Crystal	System	Functional	Remark	Result
gaseous TaCl4(OH)	name: tetrachloro(hydroxo)tantalum	binary-encounter-Bethe (BEB) theory on G0W0 levels//ωB97X-D3(BJ)	not checked against measurements	peak total electron-impact ionization cross section 19.6 Å²; electron energy at the peak of the ionization cross section 72 eV
amorphous In-Zn oxide (In:Zn = 1:2)	O atom (bonded to 1 In and 3 Zn; 3.23 Å from the defect) at an O vacancy (charge 0; the missing O was bonded to 3 In and 2 Zn; nearest metals Zn at 1.6 Å, In at 1.9 Å, In at 2.4 Å, Zn at 2.4 Å and In at 2.7 Å)	r2SCAN	not checked against measurements; a learned potential made the glass; includes a lasting rearrangement of the glass; with the core hole its sign may differ	initial-state O 1s binding-energy shift (relative to its element's mean in the defect-free film) 0.23 eV; initial-state O 1s binding-energy shift (relative to the same atom without the defect) 0.00 eV
reaction Co(acac)2* → Co(CH3C(O)CHC(CH2)O)(acac)* + H* on Co/Si-terminated CoSi(100) precovered with 6.4 Cl per nm²	1.56 nm² cell, acac: acetylacetonate	rev-vdW-DF2	this method missed its lab check on clean surfaces' barriers; any barrier to entering the layer is left out	energy of the transition state relative to the gas-phase reactant 0.20 eV
V-substituted 2H-MoSe2 (P63/mmc, 4.17% of Mo replaced, N_V = 6.7×10²⁰ cm⁻³)	layered bulk crystal, periodic neutral dopants, pristine r2SCAN+rVV10 cell, no SOC	LAK on r²SCAN+rVV10 geometries	not checked against measurements	band velocity relative to the undoped band's (corrected for the array's band folding, at the Fermi surface) 0.91; spectral weight kept by the unfolded band (at the Fermi surface) 76 %; share of the band on V (at the Fermi surface) 12 %; share of the band on the replaced atom before doping (at the Fermi surface) 3.2 %
the reaction AlH3(N(CH3)3)* → AlH2(N(CH3)3)* + H* on Mo(110) precovered with 14.3 Al per nm²	1.12 nm² cell	harmonic transition-state theory on optB88-vdW//rev-vdW-DF2	the same calculation in rev-vdW-DF2 missed its lab check on clean surfaces' barriers; may be too fast, as any rise to the separated fragments isn't counted	log10 of the forward rate constant in s⁻¹ (200 °C) 10.2; log10 of the forward rate constant in s⁻¹ (300 °C) 10.8; log10 of the forward rate constant in s⁻¹ (400 °C) 11.2; log10 of the reaction probability per collision from the gas (300 °C) 0.0
low-density amorphous form of SiO2	one NO molecule, guest in the most stable position of one cell, its centre 3.28 Å from the nearest atom of the empty glass, nearest guest–host pair N–O at 3.12 Å	r²SCAN+rVV10	not checked against measurements; the glass is a bond-switching model; the search can miss sites where the gas takes an electron or reacts	solution energy (from the free gas, negative if bound) -0.28 eV; zero-point correction to the solution energy 0.02 eV
β-Si3N4(0001) with 6.0 NH2 and 6.0 NH per nm²	reaction N-Ti(NH2)(NMe2)2* + NH3 → N-Ti(NH2)2(NMe2)* + HNMe2 (co-reactant's ligand exchange; following N-H* + Ti(NMe2)4 → N-Ti(NMe2)3* + HNMe2 and then N-Ti(NMe2)3* + NH3 → N-Ti(NH2)(NMe2)2* + HNMe2; the grafted Ti is bonded to one NH of the surface), 1.50 nm² cell	transition-state theory on HSE06-D3(BJ)//r²SCAN+rVV10	r2SCAN+rVV10 missed its lab check on barriers	log10 of the rate of crossing the barrier in s⁻¹ (from the gas at 1 Torr, per free site, 100 °C) -6.2; log10 of the rate of crossing the barrier in s⁻¹ (from the gas at 1 Torr, per free site, 200 °C) -4.3; log10 of the rate of crossing the barrier in s⁻¹ (from the gas at 1 Torr, per free site, 300 °C) -3.1; log10 of the rate of crossing the barrier in s⁻¹ (from the gas at 1 Torr, per free site, 400 °C) -2.2; log10 of the rate constant of crossing the barrier in s⁻¹ (from the adsorbed state, 100 °C) -0.2; log10 of the rate constant of crossing the barrier in s⁻¹ (from the adsorbed state, 200 °C) 2.4
Si(110):H (1 H per top Si)	etch step (*Si)(*SiH)2SiH + H2O(g) + NH3(g) → (*Si)(*SiH)2Si(OH) + H2(g) + NH3(g) (H2O replacing H, with NH3 as the proton's relay), lateral cell size: 1.25 nm²	rev-vdW-DF2//r²SCAN+rVV10	r2SCAN+rVV10 missed its lab check on barriers	activation barrier (from the adsorbed state) 0.95 eV; transition-state energy (relative to the separated reactants) 0.38 eV; reverse barrier (from an intermediate) 1.26 eV